{"formula": "α-quartz SiO2(0001) slab with a geminal hydroxyl coverage of 9.7 OH/nm²", "case": "ordered monolayer of the aminosilane C12H29NSi (O-H* + R-SiMe2(NMe2) → O-SiMe2R* + HNMe2, R = octyl), Γ = 1.95 molecules nm⁻², 2/cell", "xc": "rev-vdW-DF2", "remark": "not checked against measurements", "grafting energy per molecule from the vapour onto the ungrafted surface (favourable when negative) [eV]": -1.00, "reaction energy per unit area relative to the uncoated surface and gas-phase molecules (negative = favorable) [eV/nm²]": -1.9}
{"formula": "wurtzite GaN", "sg": "P63mc", "case": "F on N's site next to a vacancy of Ga, net spin 2 μB at charge +1 and 1 μB at charge 0", "xc": "DD-r2SCAN", "remark": "the spin is unsure; such values missed their lab check", "0 K emission peak width (FWHM) for capture of a CBM electron by the +1 charge state [eV]": 0.40, "0 K emission peak width (FWHM) for capture of a VBM hole by the 0 charge state [eV]": 0.34}
{"formula": "amorphous phase of In-Ga-Zn-O with 2:1:2 cation stoichiometry", "case": "O atom (bonded to 3 In and 1 Zn; to 3 In without the defect; 2.36 Å from the defect) at an O vacancy (charge +2; the missing O was bonded to 2 In, 1 Ga and 1 Zn; nearest metals Zn at 1.9 Å, Ga at 2.0 Å, In at 2.4 Å, In at 2.6 Å and Ga at 3.3 Å)", "xc": "HSE06 on r2SCAN geometries", "remark": "such values missed their lab check; a learned potential made the glass", "¹⁷O C_Q [MHz]": 2.75}
{"formula": "loss of neutral O2CH on electron ionization of gas-phase Mg(O2CH) to leave Mg⁺ and 2 free electrons", "xc": "CCSD(T)//ωB97X-D3(BJ)", "remark": "not checked against measurements", "0 K thermochemical threshold energy [eV]": 11.46}
{"formula": "amorphous InGaZnO4", "case": "H atom (neighbours Zn at 1.71 Å (which has 4 O), In at 2.21 Å (5 O); nearest O at 2.57 and 2.63 Å) with the most spin in its sphere at interstitial H (charge 0; as H on metal; nearest metals Zn at 1.7 Å, In at 2.2 Å, Ga at 2.7 Å, Ga at 3.1 Å and Ga at 3.2 Å)", "xc": "LAK on r2SCAN geometries", "remark": "a learned potential made the glass; the structure isn't a minimum in HSE06; this form is never the stable one in HSE06", "s-orbital spin population in the atom's PAW sphere [electrons]": 0.176}
{"formula": "cubic ordered In0.75Al0.25As", "sg": "No. 215", "case": "substitutional Zr impurity at the Al site, chemically ordered alloy, elemental reservoirs (Δμ_i = 0 for all species)", "xc": "r2SCAN+rVV10 with HSE06 band edges", "remark": "not checked against measurements", "ΔH_f (E_F = E_VBM + E_g/2) [eV]": -0.02, "lowest-formation-energy charge state at midgap [e]": 1}
{"formula": "the gas-phase reaction MoO2Br2 + Si(CH3)(OSiH3)3 → MoO(OSi(OSiH3)3)(CH3)Br2", "case": "second reactant: a molecular model of a methyl; surface modeled: a low-k organosilicate", "xc": "transition-state theory with Eckart tunneling on PBE0-D3(BJ)//ωB97X-D3(BJ) (ωB97X-V for some structures)", "remark": "not checked against measurements; another of the model's groups binds in the highest saddle, which may lie too low", "decadic logarithm of the reaction rate constant in cm³ per molecule per second at 100 °C in the high-pressure limit": -35.3, "decadic logarithm of the reaction rate constant in cm³ per molecule per second at 200 °C in the high-pressure limit": -31.5, "decadic logarithm of the reaction rate constant in cm³ per molecule per second at 300 °C in the high-pressure limit": -28.9, "decadic logarithm of the reaction rate constant in cm³ per molecule per second at 400 °C in the high-pressure limit": -27.1}
{"formula": "diamond cubic Si", "sg": "No. 227", "case": "interstitial Ir, charge 0, spin 1/2, about Cs symmetry, nucleus: Ir with 6 Si at 2.33 to 2.44 Å, part of the defect, 2.33 Å from the atom with the most spin", "xc": "DFT-HSE06", "remark": "transition-metal guests' couplings missed their lab check; the orbital term is left out, and may be large; the isotropic part lacks core polarization; in a test radical the isotropic part was over 25% off the all-electron value", "axial ¹⁹³Ir hyperfine coupling b (A∥ = a + 2b) [MHz]": -5.22}
{"formula": "cleavage of cyclo[C(CH2CH3)(SiI)CHCHCHCH]* into (EtCp)* and SiI* on the Ru/Si-terminated (110) facet of RuSi (structure type CsCl)", "xc": "optB88-vdW//rev-vdW-DF2", "remark": "the same calculation in rev-vdW-DF2 missed its lab check", "barrier height from the adsorbed reactant to the transition state [eV]": 0.59}
{"formula": "reactant complex of the gas-phase protolysis Cu(acac)2 + HCOOH → Cu(HCOO)(acac) + Hacac", "case": "doublet; Hacac: acetylacetone (enol), acac: acetylacetonate", "xc": "PW6B95-D3(BJ)//ωB97X-D3(BJ)", "remark": "not checked against measurements", "enthalpy change from the free reactants at 298 K [kJ/mol]": -48.5}
{"formula": "42° asymmetrical (5 -1 2)/(2 -1 -1) grain boundary of RhSi (MnP structure)", "xc": "DFT-PBEsol", "remark": "not checked against measurements; a lower structure may exist", "GB energy [J/m^2]": 1.15}
{"formula": "reaction C2* → 2 C* on Si-terminated tetragonal MoSi2(112)", "xc": "harmonic transition-state theory on RPBE//rev-vdW-DF2", "remark": "the surface itself rearranges; a much lower path may exist", "log10 k_f(200 °C) in s⁻¹": -8.5, "log10 k_f(300 °C) in s⁻¹": -4.7, "log10 k_f(400 °C) in s⁻¹": -2.0, "log10(k_rev/s⁻¹) at 300 °C, per site at unit coverages": 0.4}
{"formula": "substrate-free (-201) film of beta-Ga2O3 (C2/m) made up of 6 cationic layers", "case": "indexing cell 12.2 × 3.0 × 5.8 Å, surface cell 2×1, H2O coverage per face: 4 per 45 Å²", "xc": "r2SCAN+rVV10", "remark": "not checked against measurements", "effective coordination number (ECN) in cation layer 1 from the surface, top and bottom averaged": 4.9, "effective coordination number (ECN) in cation layer 2 from the surface, top and bottom averaged": 4.9, "effective coordination number (ECN) in cation layer 3 from the surface, top and bottom averaged": 4.9}
{"formula": "rutile modification of TiO2", "case": "epitaxial (001) film fully strained on WO2, I-4 phase", "xc": "DFT-PBEsol", "remark": "not checked against measurements", "minimum Γ-point optical phonon wavenumber (24-atom cell, without LO/TO splitting) [cm^-1]": 110, "max. optical phonon freq. at Γ (24-atom cell, no NAC) [cm^-1]": 770}
{"formula": "single gas-phase pair of neutral Rh and Tl atoms", "case": "sign convention: + for a positive Tl end, state: lowest found", "xc": "scalar-relativistic r2SCAN", "permanent dipole moment (PDM) at R = 0.4 Å [D]": 0.08, "permanent dipole moment (PDM) at R = 0.45 Å [D]": -2.94, "permanent dipole moment (PDM) at R = 0.5 Å [D]": -6.04, "permanent dipole moment (PDM) at R = 0.6 Å [D]": 2.45, "permanent dipole moment (PDM) at R = 0.7 Å [D]": 1.81, "permanent dipole moment (PDM) at R = 0.8 Å [D]": 1.71}
{"formula": "V_O–H complex near the a-SiO2/a-InGaZnO4 interface, model 2", "case": "3.4 Å from interface 2 on the amorphous InGaZnO4 side", "xc": "DFT-HSE06", "remark": "one site in one model; includes a wider rearrangement of the stack; a lower structure may be missing; the passivant doesn't stay bonded at the defect; its depth differs with its charge; not checked against measurements", "E_reaction (passivation, H2 reservoir) at E_F = E_midgap of amorphous InGaZnO4, negative for exothermic [eV]": -1.97}
{"formula": "the reaction SiCl4* → SiCl3* + Cl* on Ru(0001)", "xc": "rev-vdW-DF2", "silicon-chlorine distance in the activated complex (bond being broken) [Å]": 2.39, "magnitude of the imaginary vibrational wavenumber at the saddle point, slab kept rigid [cm^-1]": 156, "q_Bader(ads) at the TS [e]": -0.46, "zero-point energy correction to the forward activation energy [eV]": -0.04}
{"formula": "an N vacancy near the interface of SiO2 on Si3N4", "case": "0.7 Å into the amorphous Si3N4 from interface 1, at a site bonded to 3 Si", "xc": "DFT-r2SCAN", "remark": "one site in one model; the defect moves or rebonds away from this site; the same calculation in HSE06 missed its lab check", "ε(+1/-1) − E_VBM, a-Si3N4 [eV]": 2.43}
{"formula": "single Mo-for-Ni substitution (site depth 4.4 Å) in Ni-terminated δ-Ni2Si(100)", "case": "crystal axes b, a, c in order of increasing length", "xc": "rev-vdW-DF2", "signed vertical distance of Mo above the clean slab's top atoms [Å]": -4.24, "off-site displacement of Mo [Å]": 0.17, "d_min(Mo–Si) [Å]": 2.47, "d_min(Mo–Ni) [Å]": 2.62, "Mo Bader charge [e]": 0.36, "maximum relaxation distance of any host atom [Å]": 0.26}
{"formula": "Mo(110) with half a monolayer of O adsorbed at three-fold hollows in a (2×1) pattern", "case": "O atom (in C2F3O2; bonded to C) of reacted CF3COOH (split into C2F3O2 (on Mo) and H (on Mo)), 0.89 nm⁻² coverage", "xc": "PBEsol ΔSCF on r2SCAN+rVV10 geometries", "remark": "its lab check passed, but had no case like this; other products may be lower", "O 1s BE (vs. E_F, one-point calibration to experiment) [eV]": 531.34}
{"formula": "zinc-blende GaP", "sg": "No. 216", "case": "vacancy–N defect pair (V_P–N_P), lowest-energy configuration for each charge state", "xc": "DFT-HSE06", "remark": "not checked against measurements", "min eig(P_ij), elastic dipole tensor, q = +3, E_F − E_VBM = 0 (positive for expansion) [eV]": -2.7, "middle eigenvalue of the elastic dipole tensor, charge state +3, E_F at the valence band maximum (positive for lattice expansion) [eV]": -1.5, "most positive principal value of the elastic dipole tensor for charge state +3, Fermi level pinned at the VBM (positive for an expansive defect) [eV]": 3.3}
{"formula": "amorphous phase of In-Ga-Zn-O with 3:1:1 cation stoichiometry", "case": "Zn atom (bonded to 3 O; to 4 O without the defect; 2.79 Å from the defect) at an O vacancy (charge +2; the missing O was bonded to 2 In and 2 Zn; nearest metals In at 2.2 Å, In at 2.3 Å, Zn at 2.4 Å, Zn at 2.8 Å and Zn at 3.0 Å)", "xc": "LAK on r2SCAN geometries", "remark": "such values missed their lab check; a learned potential made the glass", "⁶⁷Zn quadrupolar coupling constant C_Q [MHz]": 50.7}
{"formula": "gas-phase reaction Mo2Cl10 → 2 MoCl5", "xc": "ωB97M(2)//PBE0-D3(BJ)", "remark": "not checked against measurements; a ground state's spin is unsure", "ΔH_diss(298 K) [kJ/mol]": 73.9}
{"formula": "gaseous IF3", "case": "name: iodine trifluoride", "xc": "binary-encounter-Bethe (BEB) theory on Hartree-Fock orbitals with an ωB97M-V threshold", "remark": "not checked against measurements", "total electron-impact ionization cross section Q_ion(12 eV) [Å²]": 0.0696, "total electron-impact ionization cross section Q_ion(15 eV) [Å²]": 0.370, "total electron-impact ionization cross section Q_ion(20 eV) [Å²]": 1.15, "total electron-impact ionization cross section Q_ion(30 eV) [Å²]": 3.19, "total electron-impact ionization cross section Q_ion(50 eV) [Å²]": 5.37, "total electron-impact ionization cross section Q_ion(70 eV) [Å²]": 6.24}